MgO2 (R-3m) / MACE-MPA-0 (machine-learned potential) / energy relative to the Pa-3 phase: 39.47 meV per atom
MgF2 (Imma), started as Imma / PET-MAD-S 1.6+D3(BJ) (machine-learned potential) / energy relative to the Pa-3 phase: 140.1 meV per atom
ruthenium(IV) oxide (RuO2) (Fm-3m, cubic) / r2SCAN meta-GGA / energy relative to the Pa-3 phase: 85.27 meV per atom
hafnia (HfO2) (Pbcn, orthorhombic) / r2SCAN meta-GGA / energy relative to the Pa-3 phase: -126.6 meV per atom